MACE-MPA-0 (machine-learned potential) gives HfTa3Al2C2 in P3m1 a C$_{44}$ of 117.5 GPa, a Poisson's ratio (Hill) of 0.253, a longitudinal sound speed in the polycrystalline material of 5.465 km s⁻¹, a shear sound speed (polycrystalline) of 3.142 km s⁻¹ and a θ$_{D}$^el of 422.0 K. DFT-PBEsol predicts that ordered ZnSn$_{0.5}$Ge$_{0.5}$O$_{3}$ in C2/m, no. 12 (+2% [001] uniaxial strain) has an E(ε) − E(0) of 2.902 meV atom⁻¹ and a uniaxial normal stress (compression negative) of 4.309 GPa. rev-vdW-DF2 gives AgBiNF in P3m1, no. 156 a density ρ of 7.772 g/cm^3, a mean distance to the closest neighbouring atom of 2.242 Å, a length of lattice vector a of 3.465 Å, a cell parameter along the c axis of 7.189 Å and a first-shell ⟨d⟩ at the Ag site of 2.127 Å. DFT (LDA) predicts that ordered PbHf$_{0.5}$Zr$_{0.5}$O$_{3}$ in P4/mmm, no. 123 (P = 6 GPa) has a theoretical energy band gap of 2.38 eV.